First-principles data

Ba(C4H4O6)(OH)(H2O)5⁻ (aq), distorted dodecahedral, singlet, ligand bound by 2 carboxyl O, protonated at alcohol O ×2; ligand, in any protonation state: L-tartrate by ωB97M-V/SMD//B3LYP-D4 with no outer waters -> IAO charge on Ba 1.83 e, intrinsic atomic orbital charge on the L-tartrate ligand -1.73 e, ⟨q_IAO⟩ of the H₂O ligands -0.05 e, partial charge on the hydroxide ligand from intrinsic atomic orbital analysis -0.82 e, net atomic charge of the most positive H from IAO population analysis 0.423 e